First-principles data

Task: estimate the optB88-vdW//rev-vdW-DF2 result for the conversion of adsorbed NH₃ to adsorbed NH₂ plus adsorbed hydrogen on Ru(101̄5) covered beforehand by 1.2 DMBD per nm² (1.69 nm² cell, dmbd: 2,3-dimethylbutadiene) (remark: the same calculation in rev-vdW-DF2 missed its lab check on clean surfaces' barriers; any barrier to entering the layer is left out).
Answer: transition-state energy referenced to the vapour-phase reactant -0.42 eV